Calculated properties

With r²SCAN, we obtain for tetragonal TlK₄CuO₂S (No. 123) a formation enthalpy of -1.0 eV per atom. With revTPSS, we obtain for rhombohedral ordered Ge₀.₇₅Sn₀.₂₅ (No. 160) (remark: doubtful: it includes the strain energy of another functional's geometry) a formation enthalpy of 0.0 eV per atom. With HSE06, we obtain for NbMoW10 (P-1) a formation enthalpy of 0.0 eV per atom. With r²SCAN, we obtain for orthorhombic Rh₂AuZn₃ (No. 65) a formation enthalpy of -0.4 eV per atom. With HSE06, we obtain for monoclinic La₂Ag₃In (No. 8) (remark: doubtful: it includes the strain energy of another functional's geometry) a formation enthalpy of -0.4 eV per atom. With r2SCAN+D3(BJ)-ATM, we obtain for orthorhombic ordered Si₀.₅Ge₀.₅O₂ (No. 30) a formation enthalpy of -2.3 eV per atom. With LDA, we obtain for In2S2Se (I41md) (remark: doubtful: it includes the strain energy of another functional's geometry) a formation enthalpy of -0.5 eV per atom. With OFR2, we obtain for tetragonal Ti₄TaIr₃ (No. 139) (remark: doubtful: it includes the strain energy of another functional's geometry) a formation enthalpy of -0.7 eV per atom. With r²SCAN, we obtain for cubic PbF₂ a formation enthalpy of -2.6 eV per atom. As measured, it has a formation enthalpy of -675.99 kJ/mol (β, 298.15 K). Calculations on Cd2Hg2ZnTe5 (Cm) with LDA yield a formation enthalpy of -0.2 eV per atom. Calculations on orthorhombic V₃Al₄ (No. 71) with GGA-PBEsol yield a formation enthalpy of -0.1 eV per atom. With r2SCAN+SOC, we obtain for orthorhombic HfSiC₂ (No. 31) (remark: doubtful: it includes the strain energy of another functional's geometry) a formation enthalpy of -0.3 eV per atom. Calculations on tetragonal Y₂NiPtC (No. 123) with MACE-MPA-0 (machine-learned potential) yield a formation enthalpy of -0.7 eV per atom. Calculations on orthorhombic Cu₂ZnI₂Cl₂ (No. 35) with PET-OMat-S+D3(BJ) (machine-learned potential) yield a formation enthalpy of -0.7 eV per atom. Calculations on trigonal InGa₂Al₃Sb₆ (No. 156) with HSE06 yield a formation enthalpy of -0.3 eV per atom. Calculations on monoclinic Mg₂CoZn₂Cu (No. 12) with optB86b-vdW yield a formation enthalpy of -0.1 eV per atom. With HSE06, we obtain for orthorhombic BeZnCd₂SeTe₃ (No. 38) a formation enthalpy of -0.6 eV per atom. With r²SCAN, we obtain for tetragonal LaCoGa₃ (No. 107) a formation enthalpy of -0.5 eV per atom. Calculations on orthorhombic AcLuSe₃ (No. 63) with r²SCAN yield a formation enthalpy of -2.3 eV per atom. With LDA, we obtain for cubic LaCu₄Pd (No. 216) a formation enthalpy of -0.3 eV per atom. Calculations on tetragonal Au₄Cu₃ (No. 139) with GGA-PBEsol yield a formation enthalpy of 0.0 eV per atom. Calculations on tetragonal CsKMgSe₂ (No. 119) with PET-OMAD-S (machine-learned potential) yield a formation enthalpy of -1.0 eV per atom. With N12, we obtain for Sc4YAl3N8 (R3m) a formation enthalpy of -1.4 eV per atom. With MACE-MPA-0 (machine-learned potential), we obtain for Sc3Al3PNO6 (Cm) a formation enthalpy of -2.6 eV per atom.